DFT results

According to DFT-PBE, a neutral vacant lithium site (next to 4 Ge and 4 Li) in Li<sub>2</sub>AuGe (#216) (32-atom host supercell) has a mean density of states in a window of roughly ±0.4 eV centred on E<sub>F</sub> of 0.272 states/eV per atom.
According to DFT-r2SCAN, Sb<sub>4</sub>Se<sub>3</sub>Te<sub>3</sub> (#2) has a lattice parameter along the a axis of 4.176 Å, a unit cell dimension b of 7.231 Å and a c lattice constant of 10.61 Å.
According to DFT-PBE, a neutral Ge-on-Si antisite (site 7 of 9) in GeSi9 (Cm) (30-atom cell) has a calculated widest DOS gap near the Fermi level E<sub>F</sub> of 0.710 eV and a calculated energy separation between the highest filled and lowest empty states of 0.710 eV.
In experiments on RbCl (Fm-3m), the band gap is 8.2 eV (rocksalt, 80 K, direct, Γ15(3/2)-Γ1 interband threshold, optical absorption). According to DFT-HSE06, rock-salt RbCl has a calculated E<sub>gap</sub> of 6.27 eV.
According to SevenNet-l3i5 (machine-learned potential), the (10-10) surface of CoNi (#166) (film 5.6 angstroms in thickness) has a surface energy γ of 2.63 J m-2.
According to DFT-PBE, the (11-20) surface of RhCo (#187) (film 4.0 angstroms in thickness) has an average nearest-neighbor distance of 2.409 Å, a height difference between the highest and lowest nuclei in the film of 2.603 Å and a minimum interatomic distance of 2.244 Å.
According to DFT-r2SCAN, the (10-10) surface of AgPd2AuSn2 (P-3m1) (8.0 Å film) (remark: doubtful: the cells may differ in a second way, such as a distortion that only some of them made, so their differences needn't come from the stated change) has a mean density of states in a window of roughly ±0.2 eV centred on E<sub>F</sub> of 0.279 states/eV per atom.
According to DFT (LDA), the (010) surface of Ba<sub>2</sub>Sn (#62) (film 5.7 angstroms in thickness) has a VBM depth below vacuum of 0.50 eV.
At the DFT-PBE level, the (10-10) surface of ScNbC2 (R-3m) (5.5 Å film) shows a calculated E<sub>gap</sub> of 0.00 eV.
In experiments on LiOH (P4/nmm), a = 3.56, c = 4.34 Å (tetragonal). According to r²SCAN+D3(BJ), LiOH (#129) (remark: doubtful) has a c lattice constant of 4.116 Å and an average interlayer spacing of 4.116 Å.
At the DFT-PBE level, the (001) surface of villiaumite (NaF) (film 9.4 angstroms in thickness) shows an average nearest-neighbor distance of 2.341 Å, a height difference between the highest and lowest nuclei in the film of 7.067 Å and a minimum interatomic distance of 2.334 Å.
At the PET-OMat-S (machine-learned potential) level, a neutral gold-on-phosphorus antisite in Na<sub>4</sub>AuCuP<sub>2</sub> (#12) (32-atom simulation cell, with respect to the elemental phases) shows an energy of formation of 1.59 eV.